near-interface F-decorated C_Si defect in the polar-face SiO2/4H-SiC stack, depth 5.8 Å in the 4H-SiC, SiO2 on Si-face (0001), interface 1
functional: r2SCAN
remark: one site in one model; includes a wider rearrangement of the stack; not checked against measurements
binding energy (positive if bound) relative to interstitial F 7.3 Å into the 4H-SiC (Fermi level at the VBM of 4H-SiC): 2.05 eV